* Y6AsBi3Sb2 [C2], +1.5% uniaxial strain along [100]: PET-OMAD-S (machine-learned potential) mean atomic volume 29 A^3/atom
* AlGa3S4I4 [Cm, monoclinic]: PET-OMAD-S+D3(BJ) (machine-learned potential) (remark: doubtful: it relaxed to a cell whose proportions differ from the given one's by over 8%) mean atomic volume 26 A^3/atom
* double perovskite strontium aluminum tantalate [Fm-3m, cubic], +2% [110] uniaxial strain: PBEsol mean atomic volume 12 A^3/atom
* Ge2H8NO2P [P21/c, monoclinic]: rVV10 (remark: doubtful: it relaxed to a cell whose proportions differ from the given one's by over 8%) mean atomic volume 12 A^3/atom